{"formula": "amorphous TiO₂ film surface with an areal OH density of 4.1/nm²", "case": "reaction Mo(C6H6)2 → Mo(C6H6)* + C6H6, A = 1.46 nm², P = 10 Pa", "xc": "transition-state theory on optB88-vdW//r²SCAN+rVV10", "remark": "r2SCAN+rVV10 missed its lab check on sticking probabilities; a lower path may exist; a spin crossing wasn't calculated; an electron probably moves on adsorption; one patch of a glass that a learned potential made; the adsorbed molecule is an ion; the saddle covers only part of the step; the saddle may be that of another motion", "Arrhenius parameter E_a for the rate constant from the adsorbed state at 250 °C [eV]": 1.18, "decadic logarithm of the rate coefficient in s⁻¹ for reaction out of the adsorbed state at 250 °C": 1.7}
{"formula": "bare ruthenium(101̄0)", "case": "reaction HfCl4 → HfCl3* + Cl* at a full inhibitor layer of (dimethylamino)trimethylsilane (bound by SiMe3(NMe2) → SiC5H14N* + ½ H2; 2.2 per nm²), less one molecule per cell,, A = 0.92 nm², P = 10 Pa", "xc": "transition-state theory on optB88-vdW//r²SCAN+rVV10", "remark": "not checked against measurements; its electronic state is in doubt; r2SCAN+rVV10's magnetism here may be an artefact; with estimated vibrations", "Arrhenius parameter E_a for the rate constant from the adsorbed state at 250 °C [eV]": 0.25, "decadic logarithm of the rate coefficient in s⁻¹ for reaction out of the adsorbed state at 250 °C": 10.7, "base-10 logarithm of the reverse rate coefficient in s⁻¹ at 250 °C": 10.2, "log10 of the forward rate per site in s⁻¹ at 250 °C, ignoring the reverse reaction": 4.1}
{"formula": "amorphous SiO2 with 4.1 OH per nm²", "case": "reaction [C8H18O3P]* + Mo(CO)6 → [C8H18O3P]Mo(CO)5* + CO at a full inhibitor layer of octylphosphonic acid (bound by OctPO3H2 + OH* → PC8H18O3* + H2O; 4.1 per nm²), 1.45 nm² cell, gas at 10 Pa", "xc": "transition-state theory on r²SCAN+rVV10", "remark": "not checked against measurements; a higher saddle may lie on the way; one patch of a glass that a learned potential made; the slab has a lower form; with estimated vibrations", "Arrhenius parameter E_a for the rate constant from the adsorbed state at 250 °C [eV]": 3.14, "log₁₀ of the Arrhenius prefactor for the surface reaction starting from the adsorbed state, in s⁻¹, at 250 °C": 12.1, "decadic logarithm of the rate coefficient in s⁻¹ for reaction out of the adsorbed state at 250 °C": -18.1, "base-10 logarithm of the reverse rate coefficient in s⁻¹ at 250 °C": 12.5, "lg of the reactive collision probability at the surface at 250 °C": -30.8}
{"formula": "TiN(111), with a full layer of O in the places of the next N, and H on one O in three, carrying the product of O-H* + Mo(NMe2)4 → O-Mo(NMe2)3* + HNMe2", "case": "reaction Mo(NMe2)3* + H2 → MoH(NMe2)2* + HNMe2, A = 0.93 nm², P = 10 Pa", "xc": "transition-state theory on r²SCAN+rVV10", "remark": "not checked against measurements; the precursor's own reaction is doubtful", "Arrhenius parameter E_a for the rate constant from the adsorbed state at 250 °C [eV]": 1.70, "log₁₀ of the Arrhenius prefactor for the surface reaction starting from the adsorbed state, in s⁻¹, at 250 °C": 11.1, "decadic logarithm of the rate coefficient in s⁻¹ for reaction out of the adsorbed state at 250 °C": -5.3, "base-10 logarithm of the reverse rate coefficient in s⁻¹ at 250 °C": 7.2, "lg of the reactive collision probability at the surface at 250 °C": -18.2}
{"formula": "bare tungsten(110)", "case": "reaction MoOF4 → MoF4* + O* at a full inhibitor layer of butanethiol (bound by BuSH → C4H9S* + ½ H2; 6.1 per nm²), less one molecule per cell,, A = 1.48 nm², P = 10 Pa", "xc": "transition-state theory on r²SCAN+rVV10", "remark": "not checked against measurements; from a constrained structure, not a true saddle; the adsorbed precursor is ionized, so this holds only at about one per cell; the rate leaves out the wait in a deeper state, so may be far too fast; the reference layer relaxed to a lower form; the top may be a constrained point on the way into the layer; with estimated vibrations", "Arrhenius parameter E_a for the rate constant from the adsorbed state at 400 °C [eV]": 0.25, "log₁₀ of the Arrhenius prefactor for the surface reaction starting from the adsorbed state, in s⁻¹, at 400 °C": 12.2, "decadic logarithm of the rate coefficient in s⁻¹ for reaction out of the adsorbed state at 400 °C": 10.3}
{"formula": "amorphous HfO₂ film surface with an areal OH density of 6.7/nm²", "case": "reaction O-H* + HfCl4 → O-HfCl3* + HCl at a full inhibitor layer of CF3C2H4SH (bound by CF3C2H4SH + OH* → C3H4SF3* + H2O; 3.3 per nm²), less one molecule per cell,, A = 1.19 nm², P = 10 Pa", "xc": "transition-state theory on ωB97M-V//r²SCAN+rVV10", "remark": "not checked against measurements; one patch of a glass that a learned potential made; with estimated vibrations", "Arrhenius parameter E_a for the rate constant from the adsorbed state at 250 °C [eV]": 0.95, "decadic logarithm of the rate coefficient in s⁻¹ for reaction out of the adsorbed state at 250 °C": 3.9, "base-10 logarithm of the reverse rate coefficient in s⁻¹ at 250 °C": 10.6, "E_A (Arrhenius) for volatile product desorption at 250 °C [eV]": 0.18, "250 °C desorption rate constant of the gaseous product, as log10(k/s⁻¹)": 12.5, "lg of the reactive collision probability at the surface at 250 °C": 0.0}
{"formula": "bare copper(111)", "case": "reaction Ru(tmm)(CO)3 → Ru(CO)3* + tmm* (Ru(tmm)(CO)3 = tricarbonyl(trimethylenemethane)ruthenium) at a full inhibitor layer of 2,2,6,6-tetramethyl-3,5-heptanedione (enol) (bound by Hthd → C11H19O2* + ½ H2; 1.3 per nm²), A = 1.48 nm², P = 10 Pa", "xc": "transition-state theory on optB88-vdW//r²SCAN+rVV10", "remark": "not checked against measurements; a higher saddle may lie on the way; from a constrained structure, not a true saddle; the inhibitors move aside, over an unknown barrier; the top may be a constrained point on the way into the layer; with estimated vibrations", "Arrhenius parameter E_a for the rate constant from the adsorbed state at 250 °C [eV]": 0.57, "decadic logarithm of the rate coefficient in s⁻¹ for reaction out of the adsorbed state at 250 °C": 7.6, "base-10 logarithm of the reverse rate coefficient in s⁻¹ at 250 °C": 1.9, "log10 of the forward rate per site in s⁻¹ at 250 °C, ignoring the reverse reaction": -3.5}
{"formula": "native cobalt oxide, modelled as wurtzite CoO(0001) with 5.7 bridging OH/nm²", "case": "reaction HfCl4 → HfCl3* + Cl* at a full inhibitor layer of (dimethylamino)trimethylsilane (bound by SiMe3(NMe2) + H* → SiC3H9* + C2H7N; 2.8 per nm²), less one molecule per cell,, A = 1.40 nm², P = 10 Pa", "xc": "transition-state theory on optB88-vdW//r²SCAN+rVV10", "remark": "not checked against measurements; this method nearly closes the oxide's gap; with estimated vibrations", "Arrhenius parameter E_a for the rate constant from the adsorbed state at 250 °C [eV]": 0.27, "decadic logarithm of the rate coefficient in s⁻¹ for reaction out of the adsorbed state at 250 °C": 10.5, "base-10 logarithm of the reverse rate coefficient in s⁻¹ at 250 °C": 9.5, "log10 of the forward rate per site in s⁻¹ at 250 °C, ignoring the reverse reaction": 4.1}
{"formula": "clean amorphous Al₂O₃", "case": "reaction Ru(tmm)(CO)3 → Ru(tmm)(CO)2* + CO (Ru(tmm)(CO)3 = tricarbonyl(trimethylenemethane)ruthenium) at a full inhibitor layer of aniline (bound by aniline → C6H6N* + H*; 2.7 per nm²), less one molecule per cell,, A = 1.11 nm², P = 10 Pa", "xc": "transition-state theory on rev-vdW-DF2//r²SCAN+rVV10", "remark": "not checked against measurements; an unconfirmed saddle; one patch of a glass that a learned potential made; with estimated vibrations", "Arrhenius parameter E_a for the rate constant from the adsorbed state at 250 °C [eV]": 2.09, "decadic logarithm of the rate coefficient in s⁻¹ for reaction out of the adsorbed state at 250 °C": -6.0, "base-10 logarithm of the reverse rate coefficient in s⁻¹ at 250 °C": 12.3, "lg of the reactive collision probability at the surface at 250 °C": -16.4}
{"formula": "amorphous Si₃N₄ with surface densities of 4.3 NH₂ and 4.3 NH per nm²", "case": "reaction [C8H17O3P]H* + Hf(NMe2)4 → [C8H17O3P]Hf(NMe2)3* + HNMe2 (Hf(NMe2)4 = tetrakis(dimethylamido)hafnium) at a full inhibitor layer of octylphosphonic acid (bound by OctPO3H2 + NH2* → PC8H18O3* + NH3; 4.3 per nm²), A = 1.16 nm², P = 10 Pa", "xc": "transition-state theory on HSE06-D3(BJ)//r²SCAN+rVV10", "remark": "not checked against measurements; from a constrained structure, not a true saddle; its edge-sharing tetrahedra may be unusually reactive; one patch of a glass that a learned potential made; the slab has a lower form; with estimated vibrations", "Arrhenius parameter E_a for the rate constant from the adsorbed state at 250 °C [eV]": 4.32, "decadic logarithm of the rate coefficient in s⁻¹ for reaction out of the adsorbed state at 250 °C": -33.0, "lg of the reactive collision probability at the surface at 250 °C": -47.5}
{"formula": "amorphous MoO3 with 4.1 OH per nm² (a model of molybdenum's native oxide)", "case": "reaction Mo(C6H6)2 → C12H11Mo* + H* (by C-H scission, and then H2O leaves to the gas, taking the surface's OH with it), 1.46 nm² cell, gas at 10 Pa", "xc": "transition-state theory on rev-vdW-DF2//r²SCAN+rVV10", "remark": "this method missed its lab check on sticking probabilities; a higher saddle may lie on the way; a lower path may exist; a structure isn't fully relaxed; its electronic state is in doubt; one patch of a glass that a learned potential made; other bonds change too; the path was followed in a higher electronic state", "Arrhenius parameter E_a for the rate constant from the adsorbed state at 250 °C [eV]": 1.21, "decadic logarithm of the rate coefficient in s⁻¹ for reaction out of the adsorbed state at 250 °C": 3.8, "base-10 logarithm of the reverse rate coefficient in s⁻¹ at 250 °C": 9.9, "lg of the reactive collision probability at the surface at 250 °C": 0.0}
{"formula": "bare Co(0001)", "case": "reaction Co(CO)3(NO) → O* + C3CoNO3*, 0.84 nm² cell, gas at 10 Pa", "xc": "transition-state theory on optB88-vdW//r²SCAN+rVV10", "remark": "r2SCAN+rVV10 missed its lab check on sticking probabilities; with estimated vibrations", "Arrhenius parameter E_a for the rate constant from the adsorbed state at 250 °C [eV]": 0.61, "decadic logarithm of the rate coefficient in s⁻¹ for reaction out of the adsorbed state at 250 °C": 7.0, "base-10 logarithm of the reverse rate coefficient in s⁻¹ at 250 °C": -10.9, "lg of the reactive collision probability at the surface at 250 °C": 0.0}
{"formula": "H-terminated Si(100)-(2×1), one H per surface dimer atom", "case": "reaction Si-H* + MoO2Cl2 → Si-Cl* + MoHO2Cl, A = 1.18 nm², P = 10 Pa", "xc": "transition-state theory on rev-vdW-DF2//r²SCAN+rVV10", "remark": "this method missed its lab check on sticking probabilities; a lower, reacted state exists", "Arrhenius parameter E_a for the rate constant from the adsorbed state at 250 °C [eV]": 0.91, "decadic logarithm of the rate coefficient in s⁻¹ for reaction out of the adsorbed state at 250 °C": 3.3, "base-10 logarithm of the reverse rate coefficient in s⁻¹ at 250 °C": 7.8, "lg of the reactive collision probability at the surface at 250 °C": -10.6}
{"formula": "hydroxylated (0001) surface of hexagonal La₂O₃ with 10.0 OH groups per nm²", "case": "reaction [C4H9S]* + Ru(tmm)(CO)3 → [C4H9S]Ru(tmm)(CO)2* + CO (Ru(tmm)(CO)3 = tricarbonyl(trimethylenemethane)ruthenium) at a full inhibitor layer of butanethiol (bound by BuSH + OH* → C4H9S* + H2O; 5.8 per nm²), less one molecule per cell,, A = 1.20 nm², P = 10 Pa", "xc": "transition-state theory on HSE06-D3(BJ)//r²SCAN+rVV10", "remark": "not checked against measurements; a higher saddle may lie on the way; a spectator ligand has slipped on or left its metal; an unconfirmed saddle; other bonds change too; the slab has a lower form; the surface has many forms, and lower ones may exist; with estimated vibrations", "Arrhenius parameter E_a for the rate constant from the adsorbed state at 250 °C [eV]": 3.34, "decadic logarithm of the rate coefficient in s⁻¹ for reaction out of the adsorbed state at 250 °C": -19.9, "base-10 logarithm of the reverse rate coefficient in s⁻¹ at 250 °C": 3.6, "lg of the reactive collision probability at the surface at 250 °C": -32.5}
{"formula": "bare cubic TaN(100), distorted", "case": "reaction BuSH → SBu* + H* (by S-H scission, on the surface's metal atoms; BuSH = butanethiol), 1.54 nm² cell, gas at 10 Pa", "xc": "transition-state theory on optB88-vdW//r²SCAN+rVV10", "remark": "r2SCAN+rVV10 missed its lab check on sticking probabilities; a structure isn't fully relaxed; its electronic state is in doubt; the ideal slab's distortion is peculiar to this cell", "Arrhenius parameter E_a for the rate constant from the adsorbed state at 250 °C [eV]": 0.07, "decadic logarithm of the rate coefficient in s⁻¹ for reaction out of the adsorbed state at 250 °C": 12.4, "base-10 logarithm of the reverse rate coefficient in s⁻¹ at 250 °C": 0.6, "lg of the reactive collision probability at the surface at 250 °C": 0.0}
{"formula": "clean C54-TiSi₂(001)", "case": "reaction C5H4N* + H2 → pyridine + H* at a full inhibitor layer of pyridine (bound by pyridine → C5H4N* + H*; 3.8 per nm²), A = 1.57 nm², P = 10 Pa", "xc": "transition-state theory on r²SCAN+rVV10", "remark": "this method missed its lab check on layers' densities and losses; a higher saddle may lie on the way; may be too slow, as its settled product isn't used; other bonds change too; the slab has a lower form", "Arrhenius parameter E_a for the rate constant from the adsorbed state at 250 °C [eV]": 1.33, "log₁₀ of the Arrhenius prefactor for the surface reaction starting from the adsorbed state, in s⁻¹, at 250 °C": 13.0, "decadic logarithm of the rate coefficient in s⁻¹ for reaction out of the adsorbed state at 250 °C": 0.2, "base-10 logarithm of the reverse rate coefficient in s⁻¹ at 250 °C": 6.3, "lg of the reactive collision probability at the surface at 250 °C": -15.6}